We ran DFT (PBEsol) on cesium tetrachlorochromate(II) [I4/mmm] and found that its atomic volume is 29.7 Å³ per atom.

When K<sub>4</sub>CdP<sub>2</sub> (potassium cadmium phosphide) [R-3m] (+1.6% [11-20] uniaxial strain, lateral dimensions fixed) is calculated with SevenNet-l3i5 (machine-learned potential), the strain energy E<sub>s</sub> is 0.878 meV per atom and the uniaxial normal stress (compression negative) is 0.468 GPa.

We ran DFT (PBEsol) on C15 TaCo<sub>2</sub> [Fd-3m] and found that its DOS within ~0.2 eV of E<sub>F</sub> is 1.534 states/eV per atom, its spin polarisation in the vicinity of the Fermi level is -12.48 % and its maximum spin magnetic moment on a single atom is 0.210 μ_B.

We ran DFT (PBEsol) on ordered FeGe<sub>0.25</sub>Si<sub>0.75</sub> [R3] (under biaxial strain of +1% in the (0001) plane) and found that its (0001) out-of-plane strain is -0.603 %.